{"formula": "SmO₂H₂Cl", "sg": "Pnma", "xc": "r2SCAN", "Sm 5d orbital occupancy per atom": 1.2, "DOS-weighted average of E − E_VBM over occupied Sm 5d states [eV]": -2.57, "O 2p orbital occupancy per atom": 4.9, "DOS-weighted average of E − E_VBM over occupied O 2p states [eV]": -2.53, "H 1s orbital occupancy per atom": 0.3, "DOS-weighted average of E − E_VBM over occupied H 1s states [eV]": -5.25}
{"formula": "C12H17MnN3", "sg": "P-1", "xc": "r²SCAN+rVV10", "C 2p orbital occupancy per atom": 2.8, "DOS-weighted average of E − E_VBM over occupied C 2p states [eV]": -6.29}
{"formula": "Ir₂RhLaB₂", "sg": "Cmmm", "xc": "r2SCAN", "La 5d orbital occupancy per atom": 2.1, "occupied La 5d band centre relative to EF [eV]": -3.47, "La 4f orbital occupancy per atom": 0.3, "occupied La 4f band centre relative to EF [eV]": -2.39, "Rh 4d orbital occupancy per atom": 8.1, "occupied Rh 4d band centre relative to EF [eV]": -3.21}
{"formula": "PtCoLa₂C", "sg": "P4/mmm", "xc": "r2SCAN", "La 5d orbital occupancy per atom": 2.0, "occupied La 5d band centre relative to EF [eV]": -2.72, "La 4f orbital occupancy per atom": 0.2, "occupied La 4f band centre relative to EF [eV]": -2.18, "Co 3d orbital occupancy per atom": 7.7, "occupied Co 3d band centre relative to EF [eV]": -2.26}